Simulation summary

Compound  Space group  Case  Theory  Remark  Result
Co2AsTe2  P6_3/mmc  2D form, 3L  vdW-DF3-opt2  -  theoretical energy gap 0.00 eV
Hf2Ta2C3 (11-20) surface  R3m  4.8 Å thick  DFT (PBEsol)  -  work function Φ 3.72 eV
vanadium disilicide  P3_212  silicon-site zinc (Zn_{Si}), 1 of 18 replaced  r²SCAN+rVV10  doubtful: it includes the strain energy of another functional's geometry  ΔE_sub 1.00 eV
WMo4Si3  I4/mcm  -  PET-OMat-S (machine-learned potential)  -  lowest Γ-point phonon frequency excluding acoustic modes (imaginary reported as negative) 103.7 1/cm
RhCo8  I4/mmm  (100) surface, 3.7 Å film  DFT (r2SCAN)  -  magnetic moment 1.89 μB per atom
CdZnSeTe  I2_12_12_1  neutral tellurium self-interstitial (Te_{i}), 32-atom supercell, referenced to the pure elements  SG4  -  energy of formation 1.78 eV
Rh2Cu2Zn3 (0001) surface  R-3m  18.1 Å thick  DFT (PBEsol)  -  theoretical energy gap 0.00 eV
SrMo6Se8  R-3  -  r²SCAN+SOC  -  density of states within about 0.4 eV of the Fermi energy 0.378 states/eV per atom